Simulation summary

rutile TiO2 (P42/mnm), Pd on Ti's site, charge -1, spin 1/2, about D2h symmetry, nucleus: Ti with 6 O at 1.87 to 2.00 Å, 3.58 Å from the atom with the most spin, mean of 4 alike by PBEsol on HSE06 geometries (remark: not checked against measurements) -> ⁴⁷Ti quadrupolar coupling constant -25.7 MHz
HfSiO4 (I41/amd), Ti on Hf's site next to interstitial H, charge 0, spin 1/2, about C1 symmetry, nucleus: Ti with 8 O at 2.03 to 2.33 Å, part of the defect and with the most spin by r2SCAN on HSE06 geometries (remark: not checked against measurements) -> ⁴⁷Ti quadrupolar coupling constant 67.5 MHz